When a (110)-oriented Na2Zn2O3 surface (P4_32_12, #96) is calculated with r²SCAN, the surface energy is 0.78 J/m².

When the (110) surface of Ca23CuHf4O32 (Cm) is calculated with r²SCAN, the surface energy is 0.82 J/m².

We ran r²SCAN on a (10-10)-oriented Tl3Te2 surface (P-3m1, #164) and found that its surface energy is 0.11 J/m².

We ran r²SCAN on the (01-11) surface of Y2AgZn16 (R3m) and found that its surface energy is 1.25 J/m².